Calculated properties

Q: What does PBE+U give for Ti2Co2SrO8 (R-3, No. 148)?
A: The volume is 12.4 Å³ per atom.

Task: estimate the PBE result for SnHfS4 (R-3m, No. 166).
Answer: formation energy -0.63 eV per atom

Q: What does RPBE give for GaAlCo2Ag2O6 (Pmm2, No. 25) (+2.4% isotropic strain within the (001) plane) (remark: not the ground state)?
A: The magnetic moment is 0.52 μB per atom.

Task: estimate the RPBE result for Ni3VSi8 (Cmmm, No. 65).
Answer: volume 14.3 Å³ per atom